1. trigonal ordered Ge₁.₅Si₀.₅I₃ (space group P3m1, no. 156): r2SCAN+rVV10 heat of formation -0.2 eV/atom
2. orthorhombic LiMnAs (space group Fddd, no. 70): r2SCAN meta-GGA heat of formation -0.7 eV/atom
3. tetragonal LiTi₄MoAl₄ (space group P4/m, no. 83): r2SCAN meta-GGA heat of formation -0.2 eV/atom
4. SrRh2Ga2 (space group I4/mmm): r2SCAN meta-GGA heat of formation -0.8 eV/atom
5. orthorhombic K₂CuAuO₂ (space group Imm2, no. 44): HSE06+D3 heat of formation -0.9 eV/atom
6. monoclinic RbAgMnO₃ (space group P2₁/m, no. 11): r2SCAN+U heat of formation -1.4 eV/atom
7. monoclinic MgCr₃HfN₅ (space group P2₁/m, no. 11): r2SCAN meta-GGA heat of formation -1.2 eV/atom
8. KTl5S3 (space group Cm): r2SCAN+rVV10 heat of formation -0.6 eV/atom
9. monoclinic Na₂CuFe₂O₆ (space group C2, no. 5): r2SCAN+U heat of formation -1.4 eV/atom
10. rhombohedral Ca₃ScAs₃ (space group R3c, no. 161): r2SCAN meta-GGA heat of formation -1.4 eV/atom
11. YMgB6 (space group Cmmm): r2SCAN meta-GGA heat of formation -0.3 eV/atom
12. ZrTiNi4Si4 (space group P4/mmm): r2SCAN meta-GGA heat of formation -0.7 eV/atom
13. NdRu3B2 (space group P6/mmm): r2SCAN meta-GGA heat of formation -0.5 eV/atom
14. orthorhombic BiPdO₂I (space group Cmcm, no. 63): r2SCAN+rVV10 heat of formation -0.8 eV/atom
15. monoclinic NaCr₃Se₅ (space group Cm, no. 8): DFT (PBE) heat of formation -0.6 eV/atom
16. monoclinic Gd₂Mn₂C₃ (space group C2/m, no. 12): r2SCAN meta-GGA heat of formation -0.3 eV/atom